First-principles data

[ωB97M-V/SMD//B3LYP-D4] intermediate minimum along the W-O bond cleavage of WO₂(OH)-OWO₂OH (a model cluster of WO₃) by HF with H₃O⁺ in aqueous solution, 3 further explicit waters, etchant at 1 mol/L, its parts already together, a path on which the metal first binds the new group; at this point: with the bond whole and a new group other than water on the metal: W-O Wiberg bond order (bond to the leaving group) = 0.71, intrinsic atomic orbital charge on the central W = 2.11 e, intrinsic atomic orbital charge on the leaving O = -0.79 e, W-F Wiberg bond order (new bond) = 0.61
[ωB97M-V/SMD//B3LYP-D4] WO₂(OH)-OWO₂OH + H₂O₂ (aq), TS3 of W-O cleavage, WO₃ cluster model, O-O bond of H₂O₂ preserved, 3 further explicit waters, etchant at 1 mol/L, a path on which the metal first binds the new group; at this point: W-O breaks and H transfer: W-O Wiberg bond order (bond to the leaving group) = 0.73, intrinsic atomic orbital charge on the central W = 2.07 e, intrinsic atomic orbital charge on the leaving O = -0.82 e
[ωB97M-V/SMD//B3LYP-D4] INT1 for aqueous HF₂⁻/NH₄⁺-mediated W–O cleavage in WO₂(OH)–OWO₂OH (WO₃ cluster model), 3 further explicit waters, etchant at 1 mol/L, its parts already together, a path on which the metal first binds the new group; at this point: with the bond whole and a new group other than water on the metal: W-O Wiberg bond order (bond to the leaving group) = 0.86, W-F Wiberg bond order (new bond) = 0.57